Computed values

α-AlF3(01-12) at its sixfold site, reaction Al* + 3 F* + SiCl4(g) → Al vacancy + AlF2Cl(g) + SiFCl3(g) at a top Al atom (originally bonded to 6 F), 1.92 nm² cell
functional: ωB97M-V//r2SCAN+rVV10
remark: r2SCAN+rVV10 missed its lab check on which materials etch
net reaction energy per atom removed: 5.21 eV

SnF4(001), reaction Sn* + 4 F* + 2 CH3SH(g) → Sn vacancy + SnF2(SCH3)2(g) + 2 HF(g) at a top Sn atom (originally bonded to 6 F), 1.65 nm² cell
functional: r2SCAN+rVV10
remark: this method missed its lab check on which materials etch
net reaction energy per atom removed: 4.03 eV